First-principles data

PBEsol on HSE06 geometries run on alpha-quartz O2Si, germanium–nitrogen complex (Ge_Si–N_O), charge 0, spin 1/2, about C1 symmetry, nucleus: O with 2 Si at 1.61 Å, 2.67 Å from the atom with the most spin finished: isotropic ¹⁷O hyperfine coupling a = -1.02 MHz, axial ¹⁷O hyperfine coupling b (A∥ = a + 2b) = -9.34 MHz, quadrupole coupling eQVzz/h of ¹⁷O = -4.83 MHz, net spin on the atom (in its Voronoi cell) = 0.054 electrons